LiCe₃SiS₇ [P6₃, hexagonal] | r²SCAN | electron effective mass 29.00 m_e
FeGa₂O₄ [I4₁/amd, tetragonal] | r²SCAN+U | hole eff. mass (ab plane) 3.7 m_e | hole eff. mass (c direction) 4.3 m_e
C₁₆H₂₀Mo₆N₆NiO₂₂ [P1̄, triclinic] | r²SCAN+rVV10 | mean atomic volume 10.2 Å^3/atom
Fe₃Ni₁₃ [P6̄m2, hexagonal] | r²SCAN | magnetization M 1.15 Bohr magnetons per atom
CsGaAsH [P3m1, trigonal] | r²SCAN | r2SCAN band gap without spin-orbit coupling 1.38 eV
CdI2-type ZrSe₂ | r²SCAN+rVV10 | in-plane electron effective mass m*ab 0.43 m_e | electron effective mass along the c axis 1.4 m_e
MgMoO₄ [P2/c, monoclinic] | r²SCAN | mean Bader basin volume V_Bader of Mg 4.7 Å3 | mean Bader basin volume V_Bader of Mo 8.9 Å3 | mean Bader basin volume V_Bader of O 14.9 Å3
LaPtAl [P6̄2m, hexagonal] | r²SCAN | modulus of rigidity 34.4 GPa | tensile modulus 92.2 GPa | Poisson's ratio (μ) 0.34 | mass density 9.15 g/cm^3 | bulk modulus −V(∂P/∂V) 91.9 GPa | AU 0.73
Cs2Pt3NpS6 [Fmmm] | r²SCAN+rVV10 | VBM-referenced center of mass of the occupied Np 5f partial DOS -0.61 eV | S 3p electron count per atom (filled states) 4.6 | VBM-referenced center of mass of the occupied S 3p partial DOS -2.90 eV
OsC₃O₃I₂ [C2/m, monoclinic] | r²SCAN+rVV10 | electron effective mass 3.70 m_e
Sc3Pd12Cu [P4/mmm] | r²SCAN | bare intraband plasma frequency ħω_p 3.90 eV | smallest principal Drude plasma energy ħω_p 3.12 eV | lowest plasmon energy ħω_pl 8.94 eV | percentage of solar radiation absorbed by an opaque slab 42 % | T_vis of a 10 nm film 14 % | width of the energy range where the principal components of Re ε differ in sign 0.00 eV
SrV₃(BO₃)₄ [P1, triclinic] | r²SCAN+U | effective valence band density of states (300 K) 3.9e+20 cm⁻³ | ΔE to next VB (same spin) 0.07 eV | energy separation between the spin-up and spin-down valence-band maxima 1.70 eV